Computed values

CaCdO2 in P4/mmm, no. 123 by AFQMC -> atomization energy per atom 4.373 eV per atom
In2GaN3 in P-3m1, +1.5% uniaxial strain along [0001], other dimensions held by PET-OMat-S+D3(BJ) (machine-learned potential) -> strain energy per atom 3.043 meV per atom, applied uniaxial stress (σ > 0 for tension) 5.468 GPa